Simulation summary

DFT (LDA) predicts that trigonal NbBiCl (space group No. 156) has a formation energy per atom of -0.60 eV per atom.